Simulation summary

At the DFT-HSE06 level, interstitial-type H defect near the boundary of non-crystalline HfO2 on non-crystalline In2O3 (z = 0.9 Å into a-In2O3 (z = 0 at interface 1), nearest bonded atoms 1 O at q = +1 and 1 In at q = -1) (remark: one site in one model; one charge is only metastable; its depth differs with its charge; this method missed its lab check; includes rebonding) shows a mass-weighted structural difference between the equilibrium geometries in charge states +1 and -1 of 17.3 amu^½ Å.
According to harmonic transition-state theory on r2SCAN+rVV10//rev-vdW-DF2, the reaction Hf(Cp)* → Hf* + (Cp)* on Si-terminated HfSi(210) (axes b < c < a) (remark: the same calculation in rev-vdW-DF2 missed its lab check on barriers; a much lower path may exist) has a base-10 logarithm of the forward reaction rate constant in s⁻¹ at 200 °C of -11.7, a base-10 logarithm of the forward reaction rate constant in s⁻¹ at 300 °C of -7.4, a base-10 logarithm of the forward reaction rate constant in s⁻¹ at 400 °C of -4.3 and a common logarithm of the rate constant of the back reaction in s⁻¹ per site, at 300 °C and unit coverages of 8.9.
According to rev-vdW-DF2//r2SCAN+rVV10, the reaction Ni* + 2 Cl* + 2 CH3COOH(g) → Ni vacancy + Ni(CH3COO)2(g) + 2 HCl(g) at a top Ni atom (originally bonded to 5 Cl) on (10-14) surface of NiCl2 (lateral cell area of 1.44 nm²) (remark: r2SCAN+rVV10 missed its lab check on which materials etch; a structure isn't fully relaxed; another spin state is close in energy) has an overall reaction energy per atom removed of 2.70 eV.
At the DFT-HSE06 level, Ca(Al) in α-Al2O3 (space group R-3c) (charge +1, spin 1, about C1 symmetry, nucleus: Al with 6 O at 1.80 to 2.05 Å, 2.0 Å from the atom with the most spin, mean of 2 alike) shows an aluminum-27 nuclear quadrupole coupling eQV_zz/h of 5.21 MHz, an asymmetry parameter of the electric-field-gradient (EFG) tensor of 0.27, a site spin magnetisation (Voronoi-cell integration) of -0.007 electrons, a s-projected spin magnetization within the atom's PAW sphere of -0.002 electrons, a site-projected net spin of p character (PAW sphere) of -0.003 electrons and a d-orbital spin population in the atom's PAW sphere of -0.002 electrons.